Within MS2, Li2NiW2O8 [P-1] is found to have a calculated largest energy gap near the Fermi level of 2.200 eV and a calculated ε(lowest unoccupied) − ε(highest occupied) of 2.200 eV.
The (11-20) surface of TiHfCN [R3m] (9.4 Å film) was studied in DFT (r2SCAN), where its E_vac − E_F equals 3.18 eV.